Computed values

Calculations on Ca5Cu3 (P4/mmm, tetragonal) with r2SCAN yield an interband ε2 (0.5 eV) of 38, an interband ε2 (0.75 eV) of 20, an interband ε2 (1 eV) of 16, an interband ε2 (1.25 eV) of 13, an interband ε2 (1.5 eV) of 10 and an interband ε2 (2 eV) of 5.3.
Calculations on Sc2HfAs2 (P4/mbm, tetragonal) with r2SCAN yield an interband ε2 (0.5 eV) of 44, an interband ε2 (0.75 eV) of 27, an interband ε2 (1 eV) of 18, an interband ε2 (1.25 eV) of 17, an interband ε2 (1.5 eV) of 16 and an interband ε2 (2 eV) of 16.
With r2SCAN, we obtain for La2PdAu3Zn4 (P-4m2, tetragonal) an interband ε2 (0.5 eV) of 96, an interband ε2 (0.75 eV) of 66, an interband ε2 (1 eV) of 43, an interband ε2 (1.25 eV) of 27, an interband ε2 (1.5 eV) of 17 and an interband ε2 (2 eV) of 11.
With r2SCAN, we obtain for Ni5InTe (P4/mmm, tetragonal) an interband ε2 (0.5 eV) of 82, an interband ε2 (0.75 eV) of 70, an interband ε2 (1 eV) of 68, an interband ε2 (1.25 eV) of 41, an interband ε2 (1.5 eV) of 27 and an interband ε2 (2 eV) of 15.
Calculations on Sc4GaTe2Se (P2/m) with r2SCAN yield an interband ε2 (3 eV) of 8.7 and an interband ε2 (5 eV) of 8.3.
With r2SCAN, we obtain for TbRhIn5 (P4/mmm, tetragonal) an interband ε2 (0.5 eV) of 33, an interband ε2 (0.75 eV) of 32, an interband ε2 (1 eV) of 29, an interband ε2 (1.25 eV) of 24, an interband ε2 (1.5 eV) of 25 and an interband ε2 (2 eV) of 25.
Calculations on ScAgGe (P-62m) with r2SCAN yield an interband ε2 (0.5 eV) of 13, an interband ε2 (0.75 eV) of 19, an interband ε2 (1 eV) of 28, an interband ε2 (1.25 eV) of 28, an interband ε2 (1.5 eV) of 23 and an interband ε2 (2 eV) of 20.
Calculations on Sr2Pd2Ge3 (Cmcm, orthorhombic) with r2SCAN yield an interband ε2 (0.5 eV) of 31, an interband ε2 (0.75 eV) of 23, an interband ε2 (1 eV) of 22, an interband ε2 (1.25 eV) of 20, an interband ε2 (1.5 eV) of 19 and an interband ε2 (2 eV) of 11.
With r2SCAN, we obtain for SrCaCuGe2Si (Fmmm, orthorhombic) an interband ε2 (0.5 eV) of 15, an interband ε2 (0.75 eV) of 21, an interband ε2 (1 eV) of 15, an interband ε2 (1.25 eV) of 9.3, an interband ε2 (1.5 eV) of 7.2 and an interband ε2 (2 eV) of 18.
With r2SCAN, we obtain for YCoIn5 (P4/mmm, tetragonal) an interband ε2 (3 eV) of 16 and an interband ε2 (5 eV) of 7.7.
With r2SCAN, we obtain for PtS-type platinum(II) oxide an interband ε2 (3 eV) of 12 and an interband ε2 (5 eV) of 4.2.
With r2SCAN, we obtain for In5Ga4Sn2 (C2/m, monoclinic) an interband ε2 (3 eV) of 8.2 and an interband ε2 (5 eV) of 1.9.
With r2SCAN, we obtain for Zr3Cu4Si4 (Immm, orthorhombic) an interband ε2 (0.5 eV) of 51, an interband ε2 (0.75 eV) of 23, an interband ε2 (1 eV) of 20, an interband ε2 (1.25 eV) of 20, an interband ε2 (1.5 eV) of 20 and an interband ε2 (2 eV) of 19.
Calculations on SrBi3 (Immm, orthorhombic) with r2SCAN+rVV10 yield an interband ε2 (0.5 eV) of 41, an interband ε2 (0.75 eV) of 40, an interband ε2 (1 eV) of 38, an interband ε2 (1.25 eV) of 36, an interband ε2 (1.5 eV) of 32 and an interband ε2 (2 eV) of 23.
Calculations on Cu3Ag2Zn4 (C2/m, monoclinic) with r2SCAN yield an interband ε2 (0.5 eV) of 38, an interband ε2 (0.75 eV) of 9.7, an interband ε2 (1 eV) of 4.3, an interband ε2 (1.25 eV) of 2.5, an interband ε2 (1.5 eV) of 1.8 and an interband ε2 (2 eV) of 5.1.
Calculations on Y2PdAg6 (C2/m, monoclinic) with r2SCAN yield an interband ε2 (3 eV) of 8.1 and an interband ε2 (5 eV) of 6.1.
Calculations on Ti3TaC2As2 (P3m1, trigonal) with r2SCAN yield an interband ε2 (3 eV) of 14 and an interband ε2 (5 eV) of 11.
Calculations on La8P3Se4S (R-3m) with r2SCAN+rVV10 yield an interband ε2 (0.5 eV) of 23, an interband ε2 (0.75 eV) of 10, an interband ε2 (1 eV) of 3.1, an interband ε2 (1.25 eV) of 1.5, an interband ε2 (1.5 eV) of 0.97 and an interband ε2 (2 eV) of 1.1.
Calculations on SrAuZn3 (I4mm, tetragonal) with r2SCAN yield an interband ε2 (0.5 eV) of 58, an interband ε2 (0.75 eV) of 36, an interband ε2 (1 eV) of 41, an interband ε2 (1.25 eV) of 38, an interband ε2 (1.5 eV) of 24 and an interband ε2 (2 eV) of 13.
With r2SCAN+rVV10, we obtain for Sn3SeS2 (P-3m1) an interband ε2 (3 eV) of 21 and an interband ε2 (5 eV) of 5.7.
With r2SCAN+rVV10, we obtain for Ag4SnTe5 (I4/m, tetragonal) an interband ε2 (3 eV) of 12 and an interband ε2 (5 eV) of 6.1.
Calculations on LaCuGa3 (I-4m2) with r2SCAN yield an interband ε2 (3 eV) of 16 and an interband ε2 (5 eV) of 8.9.
With r2SCAN, we obtain for LaZrTiIr2 (I-4m2) an interband ε2 (0.5 eV) of 52, an interband ε2 (0.75 eV) of 28, an interband ε2 (1 eV) of 23, an interband ε2 (1.25 eV) of 23, an interband ε2 (1.5 eV) of 27 and an interband ε2 (2 eV) of 18.
Calculations on TiV4Mo3 (P4/mmm, tetragonal) with r2SCAN yield an interband ε2 (3 eV) of 22 and an interband ε2 (5 eV) of 13.